compound, case, method, remark, result
4-layer stack of InSe in AbbA BccB CbbC AccA stacking, "sites lettered from the bottom, anions in capitals", r2SCAN+rVV10, -, lattice constant (fixed at the monolayer value) 4.005 Å
a parallel bilayer of MoS2 sliding from AbA BcB to AbA CaC stacking, "at -1% biaxial strain, sites lettered from the bottom, anions in capitals", LDA, not checked against measurements, "fixed lattice constant (a = (1 + ε)a_monolayer at the applied strain ε) 3.089 Å; electrostatic potential step change (top − bottom, in vacuum) 159.1 mV; half the magnitude of the change in 2D out-of-plane polarization on switching 0.704 pC/m; sliding energy barrier 18.63 meV per unit cell; sliding energy barrier per unit area 2.255 meV/Å^2; peak shear stress between the layers 649 MPa"
a 4-layer stack of MoSe2 in AbA BcB AbA BaB stacking, "sites lettered from the bottom, anions in capitals", r2SCAN+rVV10, -, lattice constant (fixed at the monolayer value) 3.302 Å
a 5-layer stack of BN in Ab Ba Ab Ba Ab stacking, "sites lettered from the bottom, anions in capitals", optB86b-vdW, not checked against measurements, lattice constant (fixed at the monolayer value) 2.510 Å; binding energy per pair of adjacent layers 25.38 meV/Å^2; ΔV (top vacuum − bottom vacuum) 0.0 mV; out-of-plane dipole moment per unit area P_2D (positive upward) 0.000 pC/m
"2L α-In2Se3 (tetrahedral sides inward, AcBbA/BcCaB → AcBbA/CaAbC sliding)", "under a vertical pressure of 2 GPa, sites lettered from the bottom, anions in capitals", LDA, "not checked against measurements; a layer's own planes slip at some shifts, so it may keep its form only by symmetry", "lattice constant (fixed at the monolayer value) 3.982 Å; electrostatic potential step change (top − bottom, in vacuum) 41.1 mV; half the magnitude of the change in 2D out-of-plane polarization on switching 0.182 pC/m"
bilayer of α-In2Se3-type Ga2Se3 (fourfold side down) sliding from AbBcA BcCaB to AbBcA CaAbC stacking, "sites lettered from the bottom, anions in capitals", optB86b-vdW, not checked against measurements, lattice constant (fixed at the monolayer value) 3.800 Å
multilayer WS2 with 6 layers in AbA–BcB–AbA–BcB–AbA–BcB registry, "sites lettered from the bottom, anions in capitals", r2SCAN+rVV10, -, lattice constant (fixed at the monolayer value) 3.173 Å; ΔV (top vacuum − bottom vacuum) -52.6 mV; out-of-plane dipole moment per unit area P_2D (positive upward) -0.466 pC/m
3-layer WSe2 with AbA CaC AbA stacking, "sites lettered from the bottom, anions in capitals", LDA, not checked against measurements, lattice constant (fixed at the monolayer value) 3.252 Å; ΔV (top vacuum − bottom vacuum) 0.0 mV; out-of-plane dipole moment per unit area P_2D (positive upward) 0.000 pC/m
"stack of MoSe2, MoSe2 and WSe2 (bottom to top) in AbA CaC BcB stacking", "sites lettered from the bottom, anions in capitals, strained to a common lattice", rev-vdW-DF2, not checked against measurements, lattice constant 3.296 Å; binding energy per pair of adjacent layers 22.59 meV/Å^2; ΔV (top vacuum − bottom vacuum) 149.5 mV; out-of-plane dipole moment per unit area P_2D (positive upward) 1.324 pC/m